Within RPBE with the computational hydrogen electrode, Pd(111)-supported Pt3Au with an intermediate iridium layer is found to have an overpotential for the oxygen reduction reaction of 0.612 V and a HER overpotential of 0.12 V.
−1.5% strained Pd/Ir(111) was studied in RPBE with the computational hydrogen electrode, where its overpotential for the oxygen reduction reaction equals 0.626 V.
Within RPBE with the computational hydrogen electrode, the (111) surface of platinum strained by −0.4% is found to have an overpotential for the oxygen reduction reaction of 0.511 V and a HER overpotential of 0.16 V.
Pt/Rh/Ru(0001) at −0.3% strain was studied in RPBE with the computational hydrogen electrode, where its overpotential for the oxygen reduction reaction equals 0.533 V and its HER overpotential equals 0.13 V.